Formula  Symmetry  Theory  Result
Ir2HfGa  I4/mmm  r2SCAN  CIELAB lightness 74; colour parameter a* 8; b* -3; colour coordinate C* (CIELAB) 8
ZrTa5Mo6  Immm  r2SCAN  elastic modulus c<sub>44</sub> 46.9 GPa; elastic modulus c<sub>55</sub> 93.3 GPa; elastic modulus c<sub>66</sub> 47.2 GPa
K3Pb2PaS6  C2/m  r2SCAN+rVV10  5f orbital population per Pa atom (occupied states) 1.6; occupied Pa 5f band center relative to the valence band maximum -1.19 eV; 3p orbital population per S atom (occupied states) 4.7; occupied S 3p band center relative to the valence band maximum -1.73 eV
Cr<sub>4</sub>F<sub>24</sub>NbZr<sub>3</sub>  Pm  HSE06  computed bandgap 2.46 eV
Al<sub>2</sub>La<sub>3</sub>O<sub>9</sub>Ti  C2/m  r2SCAN+U  theoretical density 6.44 g/cc
Ba<sub>2</sub>O<sub>6</sub>PdPt  P-3m1  r2SCAN  5p orbital population per Ba atom (occupied states) 5.9; occupied Ba 5p band center relative to the valence band maximum -11.73 eV; 4d orbital population per Pd atom (occupied states) 7.9; occupied Pd 4d band center relative to the valence band maximum -4.12 eV; 5d orbital population per Pt atom (occupied states) 7.7; occupied Pt 5d band center relative to the valence band maximum -3.82 eV
KPrTe2  R-3m  r2SCAN+rVV10  3p orbital population per K atom (occupied states) 6.0; occupied K 3p band center relative to the valence band maximum -13.58 eV; 5d orbital population per Pr atom (occupied states) 1.9; 5s orbital population per Te atom (occupied states) 1.7; occupied Te 5s band center relative to the valence band maximum -9.90 eV; 5p orbital population per Te atom (occupied states) 4.8
Cs3GaSe3  P21/c  r2SCAN+rVV10 shifted to the HSE06 gap  index of refraction for b-polarized light (589 nm) 2.13; refractive index at 589 nm nearly normal to the bc plane 2.15; n (λ = 589 nm, E at 3° to c) 2.18